Simulation summary

Calculations on one impact of a neutral 25 eV Ar atom on Si(100)-(2×1):F with one F per dimer Si atom (incident along the normal, aimed at a point 0.1 Å from the middle of the widest gap between the top atoms, on a line that passes 1.89 Å from Si 1.2 Å below the top and 0.15 Å from Si 2.5 Å below the top, slab at 0 K, at the moment of the greatest force on the projectile) with r²SCAN molecular dynamics (remark: one trajectory, not a mean) yield a force on the projectile of 25.8 eV/Å, a distance from the projectile to the nearest Si atom of 1.61 Å and a kinetic energy of the projectile of 5.56 eV.